Computed values

[SevenNet-l3i5 (machine-learned potential)] LiRuO3 [R-3c]: modulus of rigidity (Hill average) = 57.27 GPa, Young's modulus E in the Hill approximation = 154.6 GPa, elastic constant C11 = 285.3 GPa, elastic constant C12 = 151.3 GPa, elastic constant C13 = 127.5 GPa, elastic constant C33 = 198.3 GPa
[PET-OMat-S (machine-learned potential)] Mg4Pt2PdAg [R-3m]: modulus of rigidity (Hill average) = 23.95 GPa, Young's modulus E in the Hill approximation = 66.35 GPa, elastic constant C11 = 158.7 GPa, elastic constant C12 = 74.92 GPa, elastic constant C13 = 55.53 GPa, elastic constant C33 = 177.1 GPa